Computed values

Q: What does HSE06 give for AgCuCo6 [Pmm2] (remark: doubtful: the cell isn't fully relaxed)?
A: The calculated band gap is 0.00 eV.

Task: estimate the SOGGA result for InSnSb2 [R-3m].
Answer: density of states within about 0.4 eV of the Fermi level 0.520 states/eV per atom

Task: estimate the PBEsol result for a neutral missing Ca atom in CuAgYCa [F-43m] (relative to the pure elements, supercell of 32 atoms).
Answer: formation energy 2.16 eV

Task: estimate the PBEsol result for a (100) surface slab of ZnEuSbF (~8 Å thick, outermost Sb replaced by P).
Answer: magnetic moment 1.75 μB per atom

Task: estimate the r2SCAN result for VCoO4 (100) [C2/m] (thickness t = 11.0 Å).
Answer: surface energy 1.12 J/m²

Task: estimate the mBEEF result for a neutral B interstitial in Rh6CaGe3Sb [P-6m2] (33-atom supercell).
Answer: density of states within about 0.4 eV of the Fermi level 0.374 states/eV per atom

Q: What does PBEsol give for Pt6CoMn [P4/mmm] (remark: not the ground state)?
A: The density of states within about 0.4 eV of the Fermi level is 1.127 states/eV per atom, the spin polarisation near the Fermi level is -21.56 % and the largest spin moment on one atom is 3.760 μB.

Q: What does PBEsol give for Sb substituting for W in Ta2WN3 [P3] (1 in 6)?
A: The density of states within about 0.4 eV of the Fermi level is 0.303 states/eV per atom.